First-principles data

α-cristobalite SiO$_2$(101) surface with a single-silanol density of 4.9 nm⁻², reaction O-Fe(C5H5)* + H2 → O-FeH* + CpH (co-reactant's ligand exchange; following O-H* + FeCp2 → O-Fe(C5H5)* + CpH; the grafted Fe is bonded to one O and one OH of the surface), slab model with a 1.63 nm² lateral cell by r2SCAN+rVV10 => new Fe-H bond length in the product 1.62 Å